Mg-substituted polar orthorhombic Hf0.5Zr0.5O2 with Mg on 3.12% of cation sites and 1.56% of the O sites vacant to compensate it, (001)-oriented film, ε = +1% (biaxial), one Zr16Hf15MgO63 special quasirandom structure, monodomain, x1 along the long cell axis, x3 along P referenced to fluorite by DFT-LDA (remark: not checked against measurements) -> piezoelectric constant e33 -1.73 C m⁻², piezoelectric constant e31 -1.47 C m⁻², piezoelectric constant e32 -1.53 C m⁻², piezoelectric constant e15 -0.27 C m⁻², piezoelectric constant e24 0.66 C m⁻²